Computed values

compound  symmetry  functional  total magnetic moment per atom [μ_B/atom]
Ba₂NI  P3̄m1, no. 164  r²SCAN+rVV10  0.00